First-principles data

Compound & Space group & Theory & Remark & Result & measured \\
\hline
La$_{3}$P$_{2}$Pt$_{3}$ & Cmcm, no. 63 & PET-OMAD-S (machine-learned potential) & - & bulk modulus B 83 GPa & - \\
Ag$_{3}$InPd$_{3}$Sb & Imm2, no. 44 & r²SCAN+SOC & doubtful: it includes the strain energy of another functional's geometry & E$_{f}$ -0.20 eV atom⁻¹ & - \\
Ag$_{3}$Al$_{2}$B$_{2}$NaS$_{8}$ & C2, no. 5 & DSH & - & calculated bandgap 3.87 eV & - \\
BaF$_{6}$Si & R$\bar{3}$m, no. 166 & HSE06 & - & E$_{f}$ -3.71 eV atom⁻¹ & formation enthalpy = -2894 kJ/mol (298 K) \\